DFT results

crystal; symmetry; functional; remark; alloy formation enthalpy from the Pbam parent compounds Ca2SnO4 and Ca2SnS4 [meV per atom]
Ca4Sn2S3O5; No. 6; MACE-MPA-0 (machine-learned potential); doubtful: the cell and its end members may not have kept one structure; 111.9